{"formula": "N2H4* → 2 NH2* step on Ir(111) bearing an adlayer of 7.8 NH/nm²", "case": "periodic surface cell of 1.03 square nanometres", "xc": "rev-vdW-DF2", "remark": "the barrier may be too high, as the path starts above the reactants' lowest state; the layer rearranges into a higher form than its reference, and a lower one may exist", "N-N distance in the transition state (breaking bond) [Å]": 1.74, "magnitude of the transition state's imaginary frequency (rigid slab) [cm-1]": 449, "net Bader charge on the adsorbate in the transition state [e]": 0.01, "zero-point correction to the forward barrier [eV]": -0.09}